DFT results

Task: estimate the PET-OMat-S (machine-learned potential) result for TiNb5Ge3 [R3, rhombohedral].
Answer: E_f -0.03 eV/atom

Task: estimate the MACE-MPA-0 (machine-learned potential) result for TaNbSn3S7Se3 [Cm, monoclinic] (remark: doubtful: it includes the strain energy of another functional's geometry).
Answer: E_f -0.57 eV/atom

Task: estimate the HSE result for Fe2PtNi [I4/mmm, tetragonal] (remark: doubtful: it includes the strain energy of another functional's geometry).
Answer: E_f -0.38 eV/atom

Q: What does GGA-PBEsol give for SrMg2H6 [P-31m]?
A: The E_f is -0.32 eV/atom.

Task: estimate the PBEsol+D3(BJ) result for LaUAs2 [P4/mmm, tetragonal] (remark: doubtful: it includes the strain energy of another functional's geometry).
Answer: E_f -0.89 eV/atom

Q: What does GGA-PBEsol give for BeAg2SiSe4 [I-4, tetragonal]?
A: The E_f is -0.37 eV/atom.

Task: estimate the MACE-MPA-0 (machine-learned potential) result for KSrBi [P6_3/mmc, hexagonal].
Answer: E_f -0.67 eV/atom

Q: What does r²SCAN+SOC give for TiPt [P4/mmm, tetragonal] (remark: doubtful: it includes the strain energy of another functional's geometry)?
A: The E_f is -0.96 eV/atom.

Task: estimate the r²SCAN result for Ti2CoNi3Al10 [Amm2, orthorhombic].
Answer: E_f -0.55 eV/atom

Q: What does HSE give for Ga2Si2O7 [C2/m, monoclinic]?
A: The E_f is -2.42 eV/atom.

Task: estimate the r²SCAN result for Ru3RhAl8 [Immm, orthorhombic].
Answer: E_f -0.76 eV/atom

Q: What does revTPSS give for HfGeO4 [I4_1/amd, tetragonal]?
A: The E_f is -2.64 eV/atom.